crystal  system  functional  remark  result
near-interface C_O plus H in an a-SiO$_2$/a-InGaZnO$_4$ stack  depth in a-InGaZnO$_4$ = 6.7 Å, relative to interface 2  HISS  one site in one model; a metastable level in HSE06; the glass itself may hold the carrier; the passivant doesn't stay bonded at the defect; a nearby site is lower; a lower state of another sort isn't counted; includes a wider rearrangement of the stack; an unsure charge correction; its depth differs with its charge; the same calculation in HSE06 missed its lab check  transition level above valence band of amorphous InGaZnO4 (+7/+5) 3.26 eV
C on O's site with added F near the interface of amorphous HfO2 on amorphous InGaZnO4  6.1 Å into the amorphous InGaZnO4 from interface 1  HISS  one site in one model; one charge is only metastable; includes a wider rearrangement of the stack; an unsure charge correction; the same calculation in HSE06 missed its lab check  transition level above valence band of amorphous InGaZnO4 (+5/+4) 8.51 eV; transition level above valence band of amorphous InGaZnO4 (+5/+3) 4.86 eV
O-deficient site (V_O) with added N close to the a-Al$_2$O$_3$/a-InGaZnO$_4$ interface  depth in a-Al$_2$O$_3$ = 0.6 Å, relative to interface 1  TASK  one site in one model; the passivant doesn't stay bonded at the defect; includes a wider rearrangement of the stack; an unsure charge correction; its depth differs with its charge; the same calculation in HSE06 missed its lab check  transition level above valence band of amorphous InGaZnO4 (+5/-1) 0.90 eV